{"compound": "tetragonal Sr₄As₂O(110)/tetragonal CuInSe₂(101)", "method": "r²SCAN+rVV10 with HSE06 band edges", "valence offset (film less substrate) [eV]": 0.331, "conduction offset (film less substrate) [eV]": 1.34}
{"compound": "monolayer PtS₂/Cr(110)", "method": "r²SCAN+rVV10 with HSE06 band edges", "remark": "the sheet didn't stay whole; this method failed a lab check: a barrier's change between two contacts, against spectra", "electron barrier [eV]": 1.38, "hole barrier [eV]": 1.27}
{"compound": "orthorhombic SrZnO₂(001)/rhombohedral KTbS₂(0001), lattice match 2", "method": "r²SCAN+rVV10 with HSE06 band edges", "remark": "4f levels left out", "valence offset (film less substrate) [eV]": -3.06, "conduction offset (film less substrate) [eV]": -2.35}
{"compound": "Immm LiC(011) on Fm-3m CaS(100)", "method": "r²SCAN+rVV10 with HSE06 band edges", "valence offset (film less substrate) [eV]": -1.08, "conduction offset (film less substrate) [eV]": 0.171}
{"compound": "Sb(0001)/quartz-type SiO₂(0001)", "method": "r²SCAN+rVV10", "spacing [Å]": 3.45}
{"compound": "Hg0.0625Zn0.3125Mg0.625S/In0.5Al0.5As0.375P0.625 on GaAs(110)", "method": "HSE06 + spin-orbit coupling", "remark": "this method failed a lab check: barrier for electrons", "electron barrier from the first layer into the second [eV]": -0.0974}
{"compound": "α-Pt₂Si(101) deposited on cubic ZnS(110)", "method": "r²SCAN+rVV10 with HSE06 band edges", "remark": "this method failed a lab check: a barrier's change between two metals on one substrate", "electron barrier [eV]": 1.80, "hole barrier [eV]": 1.60}
{"compound": "tetragonal Cu₂CdGeSe₄(001) with a rock-salt LiF(100) overlayer", "method": "r²SCAN+rVV10", "work of separation [J/m²]": 0.285, "shortest distance across [Å]": 2.44, "interface dipole [eV]": -0.628}